Simulation summary

Within PET-OMAD-S+D3(BJ) (machine-learned potential), Au2SnS2Se [Cmc21] is found to have a volume of 23 Å^3/atom.